Calculated properties

## GeSi3 (R3m, rhombohedral), -1.6% biaxial strain parallel to (0001)
PBEsol on HSE06 bands + SOC results
remark: doubtful
300 K hole mobility μ_p, avg. over crystal directions: 2103 cm² V⁻¹ s⁻¹
mean in-plane hole mobility at 300 K (plane of strain): 2822 cm² V⁻¹ s⁻¹
hole mobility μ_h normal to the plane of strain at 300 K: 664.1 cm² V⁻¹ s⁻¹

## half-Heusler TiPtGe (F-43m), at 15 GPa
PBEsol on HSE06 bands + SOC results
300 K hole mobility μ_p, avg. over crystal directions: 95.14 cm² V⁻¹ s⁻¹

## AlSiP (P3m1, trigonal), under uniaxial strain of -3% in the [0001] direction
PBEsol on HSE06 bands + SOC results
remark: doubtful
300 K hole mobility μ_p, avg. over crystal directions: 463.8 cm² V⁻¹ s⁻¹
hole mobility along the stress direction at 300 K: 1041 cm² V⁻¹ s⁻¹
mean hole mobility transverse to the applied stress at 300 K: 175.3 cm² V⁻¹ s⁻¹

## SiP (R-3m, rhombohedral), -2% biaxial strain parallel to (0001)
PBEsol on HSE06 bands + SOC results
remark: doubtful
300 K hole mobility μ_p, avg. over crystal directions: 256.8 cm² V⁻¹ s⁻¹
mean in-plane hole mobility at 300 K (plane of strain): 75.72 cm² V⁻¹ s⁻¹
hole mobility μ_h normal to the plane of strain at 300 K: 618.9 cm² V⁻¹ s⁻¹